Calculated properties

Within r2SCAN meta-GGA, Rb$_{2}$HgF$_{4}$ (#139) (remark: has imaginary modes) is found to have a lowest phonon frequency ω$_{min}$ (imaginary shown as negative) of -60 cm^-1, an upper limit of the phonon spectrum of 453 cm^-1 and a highest Γ-point LO phonon wavenumber of 424 cm^-1. CsRb$_{2}$Sb$_{2}$Cl$_{9}$ (#164) was studied in r2SCAN+rVV10 (remark: has imaginary modes), where its lowest phonon frequency ω$_{min}$ (imaginary shown as negative) equals -33 cm^-1 and its upper limit of the phonon spectrum equals 307 cm^-1. Within r2SCAN+U, SrNiF$_{6}$ (#166) (remark: has imaginary modes) is found to have a lowest phonon frequency ω$_{min}$ (imaginary shown as negative) of -47 cm^-1, an upper limit of the phonon spectrum of 701 cm^-1 and a highest Γ-point LO phonon wavenumber of 695 cm^-1. GdGaO$_{3}$ (#167) was studied in r2SCAN meta-GGA (remark: has imaginary modes), where its lowest phonon frequency ω$_{min}$ (imaginary shown as negative) equals -35 cm^-1 and its upper limit of the phonon spectrum equals 727 cm^-1. Sr3Ta4O12F2 (R-3m) was studied in r2SCAN meta-GGA (remark: has imaginary modes), where its lowest phonon frequency ω$_{min}$ (imaginary shown as negative) equals -19 cm^-1 and its upper limit of the phonon spectrum equals 891 cm^-1. GdTa$_{3}$O$_{9}$ (#11) was studied in r2SCAN meta-GGA (remark: has imaginary modes), where its lowest phonon frequency ω$_{min}$ (imaginary shown as negative) equals -45 cm^-1 and its upper limit of the phonon spectrum equals 962 cm^-1. SnNb(PO4)3 (R3c) was studied in r2SCAN meta-GGA (remark: has imaginary modes), where its lowest phonon frequency ω$_{min}$ (imaginary shown as negative) equals -47 cm^-1 and its upper limit of the phonon spectrum equals 1288 cm^-1. NiSnF4 (C2) was studied in r2SCAN+U+rVV10 (remark: has imaginary modes), where its lowest phonon frequency ω$_{min}$ (imaginary shown as negative) equals -32 cm^-1, its upper limit of the phonon spectrum equals 551 cm^-1 and its highest Γ-point LO phonon wavenumber equals 539 cm^-1. Ag$_{2}$SbSeS$_{2}$ (#36) was studied in r2SCAN+rVV10 (remark: has imaginary modes), where its lowest phonon frequency ω$_{min}$ (imaginary shown as negative) equals -101 cm^-1 and its upper limit of the phonon spectrum equals 329 cm^-1. Within r2SCAN meta-GGA, La2BiRhO6 (P21/c) (remark: has imaginary modes) is found to have a lowest phonon frequency ω$_{min}$ (imaginary shown as negative) of -38 cm^-1, an upper limit of the phonon spectrum of 577 cm^-1 and a highest Γ-point LO phonon wavenumber of 573 cm^-1. beta2-Na₂UF₆ was studied in r2SCAN+U (remark: has imaginary modes), where its lowest phonon frequency ω$_{min}$ (imaginary shown as negative) equals -74 cm^-1, its upper limit of the phonon spectrum equals 483 cm^-1 and its highest Γ-point LO phonon wavenumber equals 478 cm^-1. Within r2SCAN meta-GGA, SnV$_{2}$O$_{6}$ (#162) (remark: has imaginary modes) is found to have a lowest phonon frequency ω$_{min}$ (imaginary shown as negative) of -445 cm^-1. Within r2SCAN+U, monoclinic LaMn$_{7}$O$_{12}$ (remark: has imaginary modes) is found to have a lowest phonon frequency ω$_{min}$ (imaginary shown as negative) of -102 cm^-1. Ag4CuF7 (C2/m) was studied in r2SCAN meta-GGA (remark: has imaginary modes), where its lowest phonon frequency ω$_{min}$ (imaginary shown as negative) equals -50 cm^-1. Within r2SCAN+U, LiCaCoF$_{6}$ (#15) (remark: has imaginary modes) is found to have a lowest phonon frequency ω$_{min}$ (imaginary shown as negative) of -86 cm^-1, an upper limit of the phonon spectrum of 603 cm^-1 and a highest Γ-point LO phonon wavenumber of 603 cm^-1. Within r2SCAN meta-GGA, monoclinic LiVO$_{3}$ (#15) (remark: has imaginary modes) is found to have a lowest phonon frequency ω$_{min}$ (imaginary shown as negative) of -47 cm^-1, an upper limit of the phonon spectrum of 1048 cm^-1 and a highest Γ-point LO phonon wavenumber of 1042 cm^-1. Gd$_{2}$V$_{2}$O$_{7}$ (#2) was studied in r2SCAN+U (remark: has imaginary modes), where its lowest phonon frequency ω$_{min}$ (imaginary shown as negative) equals -38 cm^-1, its upper limit of the phonon spectrum equals 916 cm^-1 and its highest Γ-point LO phonon wavenumber equals 914 cm^-1. Within r2SCAN meta-GGA, BaSr3Ti4O12 (P4/mmm) (remark: has imaginary modes) is found to have a lowest phonon frequency ω$_{min}$ (imaginary shown as negative) of -133 cm^-1, an upper limit of the phonon spectrum of 828 cm^-1 and a highest Γ-point LO phonon wavenumber of 779 cm^-1. Rb$_{2}$KVF$_{6}$ (#12) was studied in r2SCAN+U (remark: has imaginary modes), where its lowest phonon frequency ω$_{min}$ (imaginary shown as negative) equals -20 cm^-1, its upper limit of the phonon spectrum equals 570 cm^-1 and its highest Γ-point LO phonon wavenumber equals 570 cm^-1. Ag$_{2}$HgGeTe$_{2}$S$_{2}$ (#42) was studied in r2SCAN+rVV10 (remark: has imaginary modes), where its lowest phonon frequency ω$_{min}$ (imaginary shown as negative) equals -19 cm^-1. RbBaTaS$_{4}$ (#62) was studied in r2SCAN+rVV10 (remark: has imaginary modes), where its lowest phonon frequency ω$_{min}$ (imaginary shown as negative) equals -18 cm^-1, its upper limit of the phonon spectrum equals 476 cm^-1 and its highest Γ-point LO phonon wavenumber equals 476 cm^-1. Within r2SCAN meta-GGA, Ba$_{3}$Lu$_{2}$O$_{7}$ (#139) (remark: has imaginary modes) is found to have a lowest phonon frequency ω$_{min}$ (imaginary shown as negative) of -56 cm^-1. Na$_{2}$Al$_{2}$O(BO$_{3}$)$_{2}$ (#163) was studied in r2SCAN meta-GGA (remark: has imaginary modes), where its lowest phonon frequency ω$_{min}$ (imaginary shown as negative) equals -71 cm^-1, its upper limit of the phonon spectrum equals 1413 cm^-1 and its highest Γ-point LO phonon wavenumber equals 1413 cm^-1. CuZnGe$_{2}$O$_{6}$ (#15) was studied in r2SCAN meta-GGA (remark: has imaginary modes), where its lowest phonon frequency ω$_{min}$ (imaginary shown as negative) equals -53 cm^-1, its upper limit of the phonon spectrum equals 867 cm^-1 and its highest Γ-point LO phonon wavenumber equals 847 cm^-1. Within r2SCAN+rVV10, As$_{2}$Se$_{3}$ (#62) (remark: has imaginary modes) is found to have a lowest phonon frequency ω$_{min}$ (imaginary shown as negative) of -32 cm^-1, an upper limit of the phonon spectrum of 281 cm^-1 and a highest Γ-point LO phonon wavenumber of 281 cm^-1. TlAlMo$_{2}$O$_{8}$ (#164) was studied in r2SCAN meta-GGA (remark: has imaginary modes), where its lowest phonon frequency ω$_{min}$ (imaginary shown as negative) equals -22 cm^-1 and its upper limit of the phonon spectrum equals 1023 cm^-1. Within r2SCAN meta-GGA, Bi$_{2}$O$_{3}$ (#137) (remark: has imaginary modes) is found to have a lowest phonon frequency ω$_{min}$ (imaginary shown as negative) of -36 cm^-1, an upper limit of the phonon spectrum of 675 cm^-1 and a highest Γ-point LO phonon wavenumber of 658 cm^-1. BaCo2(PO4)2 (P-3) was studied in r2SCAN+U (remark: has imaginary modes), where its lowest phonon frequency ω$_{min}$ (imaginary shown as negative) equals -19 cm^-1, its upper limit of the phonon spectrum equals 1271 cm^-1 and its highest Γ-point LO phonon wavenumber equals 1266 cm^-1. ClFeMoO₄ (P4/nmm) was studied in r2SCAN+U+rVV10 (remark: has imaginary modes), where its lowest phonon frequency ω$_{min}$ (imaginary shown as negative) equals -38 cm^-1 and its upper limit of the phonon spectrum equals 991 cm^-1. Within r2SCAN meta-GGA, L12 Ni$_{3}$Pt (#221) (remark: has imaginary modes) is found to have a lowest phonon frequency ω$_{min}$ (imaginary shown as negative) of -119 cm^-1 and an upper limit of the phonon spectrum of 276 cm^-1. Y$_{2}$(SeO$_{4}$)$_{3}$ (#167) was studied in r2SCAN meta-GGA (remark: has imaginary modes), where its lowest phonon frequency ω$_{min}$ (imaginary shown as negative) equals -41 cm^-1 and its upper limit of the phonon spectrum equals 1004 cm^-1. Within r2SCAN meta-GGA, ZnSbBO$_{5}$ (#15) (remark: has imaginary modes) is found to have a lowest phonon frequency ω$_{min}$ (imaginary shown as negative) of -84 cm^-1, an upper limit of the phonon spectrum of 1064 cm^-1 and a highest Γ-point LO phonon wavenumber of 1064 cm^-1.